DFT results

According to r2SCAN+rVV10, Fr<sub>2</sub>Hg<sub>3</sub>Ge<sub>2</sub>S<sub>8</sub> in P-1 has a mean energy of the filled sulfur 3p states measured from the valence band edge of -1.90 eV.
At the DFT (r2SCAN) level, CsKHgF<sub>6</sub> in P3m1 shows a basal-plane hole effective mass of 15 m₀.
At the DFT (r2SCAN) level, NbFe<sub>2</sub>B in Cmcm shows a Drude plasma energy ħΩ_p of 2.21 eV, a root-mean-square Fermi velocity of 1.81 ×10⁵ m/s, an electrical resistivity times electron MFP of 19.6 ×10⁻¹⁶ Ω m², a minimum plasma frequency of 1.52 eV, a maximum plasma energy ħω_p of 2.76 eV and a ρ<sub>0λ</sub> along the best axis of 12.5 ×10⁻¹⁶ Ω m².
According to DFT (r2SCAN), MgIr5Zn6 in Immm has a formation energy per atom of -0.26 eV/atom.
At the DFT (r2SCAN) level, Sc2TiNi3 in Immm shows an electron occupation of the 3d subshell per scandium atom of 1.9, a DOS-weighted average of E − E<sub>F</sub> over occupied Sc 3d states of -1.90 eV, an electron occupation of the 3d subshell per titanium atom of 3.0, a DOS-weighted average of E − E<sub>F</sub> over occupied Ti 3d states of -2.36 eV, an electron occupation of the 3d subshell per nickel atom of 8.8 and a DOS-weighted average of E − E<sub>F</sub> over occupied Ni 3d states of -2.26 eV.
At the DFT (r2SCAN) level, Mg2ScSe3 in C2/m shows a total magnetic moment per atom of 0.00 μB per atom.
According to r2SCAN+U, Mg<sub>2</sub>Nb<sub>2</sub>MoO<sub>8</sub> in C2/c has a 300 K effective density of valence-band states N<sub>V</sub> of 1.7e+20 cm^-3, a valence-band separation E<sub>v1</sub> − E<sub>v2</sub> within the VBM spin channel of 0.03 eV and a magnitude of the VBM offset between spin channels of 1.81 eV.
According to DFT (r2SCAN), Sr7Al4Sn9 in Fmm2 has a Drude plasma energy ħΩ_p of 1.84 eV, a root-mean-square Fermi velocity of 3.30 ×10⁵ m/s, an electrical resistivity times electron MFP of 52.1 ×10⁻¹⁶ Ω m², a minimum plasma frequency of 1.35 eV, a maximum plasma energy ħω_p of 2.21 eV and a ρ<sub>0λ</sub> along the best axis of 37.4 ×10⁻¹⁶ Ω m².